Computed values

With r²SCAN, we obtain for an O atom (bonded to 1 Ga and 3 Zn; 3.24 Å from the defect) at an O vacancy holding two H (charge +2; as one H on metal and a hydroxyl; the missing O was bonded to 3 In and 1 Zn; nearest metals In at 2.0 Å, In at 2.3 Å, In at 2.4 Å, Zn at 2.4 Å and Zn at 3.0 Å) in amorphous InGaZnO4 (a-InGaZnO4) (remark: such values missed their lab check; a learned potential made the glass) a quadrupole coupling C_Q of ¹⁷O of -2.35 MHz and a field-gradient asymmetry η of 0.62.